DFT results

According to GW (G0W0 from r2SCAN), BaSrLaBiO$_{6}$ (#8) has a strong optical absorption onset E$_{onset}$ at 10 μm⁻¹ of 4.681 eV, an optical reflectance for 589 nm light of 11.20 %, a refractive index at 589 nm of 2.006, an extinction coefficient k at 589 nm of 0.000, a refractive index at 193 nm of 2.085 and an extinction coefficient k at 193 nm of 0.080.
At the AM05 level, LaIn2BiSe4 (P2/m) (+2.4% biaxial strain in the (010) plane) shows a strong optical absorption onset E$_{onset}$ at 10 μm⁻¹ of 1.442 eV, an optical reflectance for 589 nm light of 48.41 %, a refractive index at 193 nm of 0.742 and an extinction coefficient k at 193 nm of 1.591.
According to r2SCAN, HfSiC$_{2}$ (#160) has a strong optical absorption onset E$_{onset}$ at 10 μm⁻¹ of 2.021 eV, an optical reflectance for 589 nm light of 34.66 %, a refractive index at 589 nm of 3.775, an extinction coefficient k at 589 nm of 0.558, a refractive index at 193 nm of 2.656 and an extinction coefficient k at 193 nm of 1.865.
At the HSE06+D3(BJ) level, oxygen (#166) (at 1.5 GPa) shows a strong optical absorption onset E$_{onset}$ at 10 μm⁻¹ of 8.580 eV, an optical reflectance for 589 nm light of 2.813 %, a refractive index at 589 nm of 1.403, an extinction coefficient k at 589 nm of 0.000, a refractive index at 193 nm of 1.533 and an extinction coefficient k at 193 nm of 0.000. Measurements on O2 (solid) at ambient pressure find a refractive index of 1.25 (4 K).
According to r2SCAN, Sc$_{2}$VAsO$_{8}$ (#82) has a strong optical absorption onset E$_{onset}$ at 10 μm⁻¹ of 3.214 eV, an optical reflectance for 589 nm light of 17.19 %, a refractive index at 589 nm of 2.417, an extinction coefficient k at 589 nm of 0.000, a refractive index at 193 nm of 2.545 and an extinction coefficient k at 193 nm of 1.166.
At the r2SCAN level, LiBiO$_{2}$ (#194) shows a strong optical absorption onset E$_{onset}$ at 10 μm⁻¹ of 2.873 eV, an optical reflectance for 589 nm light of 17.77 %, a refractive index at 589 nm of 2.458, an extinction coefficient k at 589 nm of 0.000, a refractive index at 193 nm of 1.619 and an extinction coefficient k at 193 nm of 1.531.
According to PBEsol, Sr$_{2}$SnH$_{8}$ (#12) has a strong optical absorption onset E$_{onset}$ at 10 μm⁻¹ of 3.238 eV, an optical reflectance for 589 nm light of 15.45 %, a refractive index at 589 nm of 2.295, an extinction coefficient k at 589 nm of 0.000, a refractive index at 193 nm of 1.807 and an extinction coefficient k at 193 nm of 1.433.
According to LDA, Sr2OTe (P4/nmm) has a strong optical absorption onset E$_{onset}$ at 10 μm⁻¹ of 2.888 eV, an optical reflectance for 589 nm light of 22.29 %, a refractive index at 589 nm of 2.787, an extinction coefficient k at 589 nm of 0.054, a refractive index at 193 nm of 1.739 and an extinction coefficient k at 193 nm of 1.807.
At the DD-r2SCANH level, hexagonal dilithium peroxide (+0.75% uniaxial deformation along [1$\bar{1}$00]) shows a strong optical absorption onset E$_{onset}$ at 10 μm⁻¹ of 7.476 eV, an optical reflectance for 589 nm light of 4.904 %, a refractive index at 589 nm of 1.569, an extinction coefficient k at 589 nm of 0.000, a refractive index at 193 nm of 1.744 and an extinction coefficient k at 193 nm of 0.001.
At the HSE06 level, chalcopyrite CdGeP2 (I-42d) (+2.4% biaxial strain in the (110) plane, other dimensions held) shows a strong optical absorption onset E$_{onset}$ at 10 μm⁻¹ of 2.439 eV, an optical reflectance for 589 nm light of 32.16 %, a refractive index at 589 nm of 3.607, an extinction coefficient k at 589 nm of 0.207, a refractive index at 193 nm of 1.908 and an extinction coefficient k at 193 nm of 2.449. Measurements on unstrained CdGeP2 (chalcopyrite, I-42d) find a refractive index of 3.15 (at 10600 nm).
According to rev-vdW-DF2, Al$_{2}$SeSCl$_{2}$ (#6) (-1.2% uniaxial deformation along [010]) has a strong optical absorption onset E$_{onset}$ at 10 μm⁻¹ of 4.247 eV, an optical reflectance for 589 nm light of 14.53 %, a refractive index at 589 nm of 2.232, an extinction coefficient k at 589 nm of 0.000, a refractive index at 193 nm of 1.969 and an extinction coefficient k at 193 nm of 1.516.
At the LDA level, β-PbO (Pbcm) shows a strong optical absorption onset E$_{onset}$ at 10 μm⁻¹ of 2.567 eV, an optical reflectance for 589 nm light of 28.07 %, a refractive index at 589 nm of 3.253, an extinction coefficient k at 589 nm of 0.022, a refractive index at 193 nm of 1.733 and an extinction coefficient k at 193 nm of 1.659. Experimentally, it has a refractive index of 2.51 (massicot, at 589 nm).